Computed values

When one N atom on suspended 1H-WS₂ monolayer with a closest-spaced top–bottom pair of S vacancies is calculated with HSE06-D3(BJ) on r2SCAN+rVV10 geometries (remark: r2SCAN+rVV10 missed the one such barrier measured; bonds of the sheet break open; only between two bound sites, not for getting free; leaving the opening costs more; partly strain, at r2SCAN+rVV10's lattice constant), the penetration barrier through the sheet from the landing site is 0.33 eV.
When an extra Co atom in amorphous SiOₓ with x = 1.75 (charge +3, Fermi level at mid-gap, mean over cells' lowest sites) is calculated with r2SCAN meta-GGA (remark: not checked against measurements; the glass is a bond-switching model; charge or spin leaves the guest in some cells), the heat of solution relative to bulk Co is 8.62 eV and the solution energy referenced to the isolated Co atom is 4.00 eV.
We ran rev-vdW-DF2 on the reaction Al(acac)I2* → AlI2* + acac* on Al-terminated Ni2Al3(10-11) (acac: acetylacetonate) (remark: this method missed its lab check; DFT didn't follow the whole path) and found that its energy barrier for the surface reaction from the adsorbed initial state is 0.66 eV and its apparent activation energy relative to the gas-phase reactant is -2.24 eV.
We ran r2SCAN meta-GGA on Bi diffusing by the vacancy mechanism in cubic trinickel silicide [Pm-3m] (starting from Bi_Ni + V_Ni, lowest-energy pair with Bi moved to the Si site) and found that its QTAIM charge of Bi in the ground-state configuration is 0.44 e, its μ(Bi) in the lowest-energy state is 0 μ_B, its defect relaxation volume in the ground state is 10.9 Å³ and its shortest Bi-Ni distance in the lowest-energy state is 2.51 angstrom.
We ran r2SCAN + one-dimensional multiphonon theory with HSE06 coupling on a Ni dopant on a Mg site in B1 magnesium oxide (N↑ − N↓ equivalent to 1 μB at q = +1 and 2 μB at q = 0) (remark: from an extrapolated curve; other routes probably dominate; such values missed their lab check badly, and real capture can be far faster) and found that its hole capture cross-section σ_p at 300 K via direct multiphonon emission, defect charge q = 0 before capture is 2.1e-19 cm².
When a substitutional Pt impurity in cubic diamond (carbon) (charge +1, spin 1/2, about C3v symmetry, nucleus: C with 3 C at 1.50 Å and 1 Pt at 1.86 Å, with the most spin) is calculated with PBEsol on HSE06 geometries, the ¹³C Fermi contact term a is 34.3 MHz, the dipolar part of the ¹³C hyperfine interaction, (A∥ − A_iso)/2 is 40.1 MHz and the Voronoi atomic spin population ρ is 0.314 electrons.
When the band of the antisymmetric Hf-N stretch of N bonded to two C and Hf (mixed with the N-C stretch of CH2 bonded to C and N; one mode per cell) at the reacting site after the step Ge-H* + Hf(NEtMe)4 → Ge-Hf(NEtMe)3* + HNEtMe on Ge(100)-(2×1), with one H on each dimer atom (1.3 nm² cell) is calculated with DFT (PBEsol) (remark: not checked against measurements; the product may have lower forms), the IR intensity per cell with the field normal to the surface is 0.2 km/mol.
When the band of the Si-N stretch of NH2 bonded to Si (mixed with the motion of the slab's own bonds; 6 modes per cell) at the reacting site before the step N-MoF5* + N2H4 → N-MoF4(NHNH2)* + HF (earlier: MoF6 binds at N-H and loses F as HF; one surface proton had also moved) on (0001) surface of β-Si₃N₄ bearing 6.0 NH₂ and 6.0 NH per square nanometer (computational cell 1.5 nm² in area) is calculated with r2SCAN+rVV10 (remark: not checked against measurements; less sure, as it couples to atoms that were held), the IR intensity per cell with the field normal to the surface is 79 km/mol.
When Zn₂SnO₄ (P₄₁₂₂):Cl_O 3.12%, 1.5×10²¹ cm⁻³ (periodic array of neutral dopants, site beside 3 Zn and 1 Sn, at the undoped r2SCAN lattice, a competing form, moved to the site beside 2 Zn and 2 Sn, site symmetry 1) is calculated with r2SCAN meta-GGA (remark: not checked against measurements), the ΔE with respect to the energetically preferred structure of site symmetry 1 is 0.41 eV, the ⟨d_NN⟩ around Cl is 2.498 angstrom, the d_min(Cl–NN) is 2.359 angstrom, the longest bond distance from Cl to its first coordination shell is 2.587 angstrom and the distance of Cl from the ideal lattice position is 0.38 angstrom.
We ran r2SCAN on HSE06 geometries on a vacancy on the Al sublattice neighboring a Zn dopant on an Al site in wurtzite aluminum nitride [P6₃mc] (charge -1, spin 3/2, about Cs symmetry, nucleus: N with 3 Al at 1.84 Å, 3.24 Å from the atom with the most spin) (remark: in a test radical the isotropic part was over 25% off the all-electron value) and found that its ¹⁴N Fermi contact hyperfine constant is 12.0 MHz and its ¹⁴N dipolar HFCC A_dip (A∥ = A_iso + 2A_dip) is 5.69 MHz.
When amorphous indium zinc oxide (1:5 In:Zn) with one O replaced by Cl (averaged over sites) is calculated with HSE06 (relaxed in HSE06) (remark: a learned potential made the glass; not checked against measurements; the sites that gave a value needn't be typical; some of the neutral vacancies are shallow in r2SCAN, and may ionise in a larger cell), the Fermi level, counted upwards from the conduction band minimum, at which the ion takes two electrons and parts into a neutral O vacancy and a distant ion (charge +1) is 0.85 eV.
We ran B2GP-PLYP-D3(BJ)//ωB97X-D3(BJ) on the gas-phase dissociative ionization e⁻ + Ge(dmae)2 → Ge(dmae)⁺ + dmae + 2 e⁻ (dmae: 2-dimethylaminoethoxo) (remark: not checked against measurements) and found that its thermodynamic energy threshold E_thr at 0 K is 9.48 eV.